Calculated properties

trigonal Sc2GaN3 [P-3m1, No. 164] / r2SCAN meta-GGA / conduction-band effective mass: 0.42 m0
rhombohedral ZnPtF6 [R-3, No. 148], -1% uniaxial strain parallel to [11-20] / WC (remark: doubtful) / conduction-band effective mass: 3.42 m0
SrCuSb [F-43m] / r2SCAN meta-GGA (remark: doubtful: the gap is so narrow that the bands may be inverted) / conduction-band effective mass: 0.35 m0
orthorhombic Pb2ZrTiO6 [Pmm2, No. 25] / DFT (PBE) (remark: doubtful) / conduction-band effective mass: 1.14 m0
orthorhombic ordered Zr0.25Ti0.75O2 [C222, No. 21], (100) biaxial strain, ε = +2.4% / DFT (PBEsol) / conduction-band effective mass: 0.68 m0
monoclinic Ga3PAs2 [Cm, No. 8], -2.4% uniaxial strain parallel to [001] / DFT (PBE) / conduction-band effective mass: 0.05 m0
CsAlSiO4 [P63] / DFT (PBE) / conduction-band effective mass: 0.43 m0
CaPbSn2O6 [Pmm2] / r2SCAN meta-GGA / conduction-band effective mass: 0.28 m0